the (10-10) Ag3 As1 Ca3 Sb2 surface (P-62m) (19.0 Å film) was studied in LDA (remark: doubtful: it includes the strain energy of another functional's geometry), where its E_surf equals 0.96 J m-2.
Within WC, the (100) surface plane of KAuO2 (potassium aurate) (Cmcm) (10.8 Å film) (remark: doubtful: it includes the strain energy of another functional's geometry) is found to have an E_surf of 0.25 J m-2.
Within PBEsol, the (11-20) surface plane of CuAlSe2 (copper aluminum diselenide) (R3m) (9.9 Å film) is found to have an E_surf of 0.30 J m-2.
Within LDA, the (100) C2 N1 Ti6 surface (P4_2/mnm) (5.0 Å film) (remark: doubtful: it includes the strain energy of another functional's geometry) is found to have an E_surf of 3.09 J m-2.
Within AM05, the (100) Br2 Cl4 Cs2 Ge1 surface (I4/mmm) (11.1 Å film) is found to have an E_surf of 0.12 J m-2.
the (001) alpha-TeVO4 surface (12.1 Å film) was studied in MACE-MPA-0 (machine-learned potential), where its E_surf equals 0.42 J m-2.
the (0001) Mo3 Ta4 surface (R-3m) (6.5 Å film) was studied in WC (remark: doubtful: it includes the strain energy of another functional's geometry), where its E_surf equals 3.18 J m-2.
Within HSE12, the (11-20) Mg1 O3 Zn2 surface (P-3m1) (9.0 Å film) (remark: doubtful: it includes the strain energy of another functional's geometry) is found to have an E_surf of 1.88 J m-2.
the (100) Mo1 Pt3 surface (I4/mmm) (7.7 Å film) was studied in BLYP (remark: doubtful: it includes the strain energy of another functional's geometry), where its E_surf equals 1.44 J m-2.
the (001) Cs2 F4 V1 surface (I4/mmm) (14.6 Å film) was studied in PET-OMat-S (machine-learned potential) (remark: not the ground state), where its E_surf equals 0.07 J m-2.
Within WC, the (001) Fe2 Mn1 surface (Fmmm) (11.9 Å film) (remark: doubtful: it includes the strain energy of another functional's geometry) is found to have an E_surf of 2.92 J m-2.
the (100) Cd1 Hg4 Se2 Te3 surface (I-4m2) (9.0 Å film) was studied in AM05, where its E_surf equals 0.21 J m-2.